According to rev-vdW-DF2, N at the transition state for diffusion into the stepped Rh(211) surface (adsorbed nitrogen at 5.6 atoms per nm² (4 per cell), only the most loosely bound atom going subsurface, between its most favorable sites on the surface and at most 2.15 Å below it) has a vibrational wavenumber of N in the frozen host (lower of two modes normal to the path) of 656 cm^-1 and a N vibrational frequency (higher of two transverse modes, frozen lattice) of 765 cm^-1.